| Formula | Space group | System | Method | Remark | Result |
|---|---|---|---|---|---|
| KNa₂Au₃SbAs | R3m | - | DFT (PBEsol) | - | shear modulus (Hill average) 15.27 GPa; Young's modulus (Hill average) 39.53 GPa; highest zone-centre vibration of the computed cell 223.7 cm⁻¹; energy of mixing from KNa2Au3As2 and KNa2Au3Sb2 in the R-3m structure 3.666 meV/atom; Poisson's ratio (Hill average) 0.294; longitudinal speed of sound in a polycrystal 2.663 km/s |
| TiPdNiGa | F-43m | - | DFT (PBEsol) | - | volume 13.6 Å³/atom |
| CaSn₂S₃ | P3̄m1 | on the lattice of CaSn2Se3 | PET-MAD-S 1.6 (machine-learned potential) | without LO-TO splitting | highest zone-center phonon frequency 225 cm-1 |
| BaSrAgBi | F4̄3m | at 6 GPa | GAM | - | volume 32.0 Å³/atom |
| ordered GaP₀.₇₅As₀.₂₅ | R3̄m | on the lattice of In4P3As | HSE06 hybrid DFT | - | density of states within about 0.2 eV of the Fermi level 0.422 states/eV per atom |
| cesium selenide | Fm3̄m | - | AM05 | - | volume 49.9 Å³/atom |
| Zn₂InN | P6₃/mmc | on the lattice of Mg2InN | WC | - | density of states within about 0.2 eV of the Fermi level 0.346 states/eV per atom |
| RbLi₂F₃ | I4/mmm | - | PET-MAD-S 1.6+D3(BJ) (machine-learned potential) | without LO-TO splitting | highest zone-center phonon frequency 480 cm-1 |
| ordered BeZnTe₀.₅Se₁.₅ | Pm | +2% biaxial strain in the (100) plane, other dimensions held | r2SCAN meta-GGA | - | energy relative to the unstrained cell 8.195 meV/atom; mean in-plane stress, positive in tension 2.954 GPa |
| Ga₃AlSbP₂N | Pmm2 | - | WC | - | volume 19.2 Å³/atom |
| ordered ZnS₀.₂Te₀.₈ | R3m | - | r²SCAN+D4 | - | mean electron effective mass 0.17 m_e |
| molybdenum diphosphide | Cmc2₁ | -0.5% uniaxial strain along [100] | HSE06 hybrid DFT | - | lowest optical phonon at the zone centre (negative if imaginary) 225.0 cm⁻¹ |
| Rb₃K₂AgBiSb | R3m | - | r2SCAN meta-GGA | - | highest zone-centre vibration of the computed cell 173.6 cm⁻¹; energy of mixing from Rb3K2AgSb2 and Rb3K2AgBi2 in the R-3m structure 0.678 meV/atom |
| ordered Sr₀.₈Ba₀.₂Te | I4/mmm | - | WC | - | mean electron effective mass 0.37 m_e |
| silicon tetrabromide | I4̄2m | - | AFQMC | - | cohesive energy 2.995 eV/atom |
| Na₂ThP₂ | P3̄m1 | - | mBJ | - | calculated smallest direct gap 2.200 eV |
| Cu₂NiSiO₄ | P2/m | -1.6% uniaxial strain along [001] | PBE0 | - | net magnetic moment 0.25 μB/atom |
| ordered Cd₀.₅Mg₀.₅O | P6₃/mmc | - | HSE06 hybrid DFT | - | calculated smallest direct gap 0.619 eV; hole mass (harmonic mean over directions) 1.338 m_e |
| Ba₂RuH₆ | Fm3̄m | - | DD-PBE0 | - | calculated band gap 3.87 eV |
| TiNbAl | Imm2 | - | DFT (PBEsol) | - | density of states within about 0.2 eV of the Fermi level 0.986 states/eV per atom; mean Fermi velocity 3.013 10⁵ m/s; shear modulus (Hill average) 61.16 GPa; Young's modulus (Hill average) 160.3 GPa; Drude plasma energy (mean over directions) 4.276 eV; resistivity times mean free path, ρλ (mean over directions) 9.878 10⁻¹⁶ Ω m² |
| Ag6In | C2/m | - | r2SCAN meta-GGA | - | density of states within about 0.4 eV of the Fermi level 0.267 states/eV per atom |
| Rb4K2Au4BrCl | Imm2 | - | r²SCAN+D4 | - | calculated band gap 1.01 eV |
| Hg4SSe2Te | Cmmm | - | SevenNet-l3i5 (machine-learned potential) | without LO-TO splitting | highest zone-center phonon frequency 180 cm-1 |
| tungsten mononitride | P6₃/mmc | - | DFT (PBEsol) | - | resistivity times mean free path, ρλ (in the basal plane) 4.950 10⁻¹⁶ Ω m²; resistivity times mean free path, ρλ (along c) 8.792 10⁻¹⁶ Ω m²; energy relative to the Cm structure 130.9 meV/atom |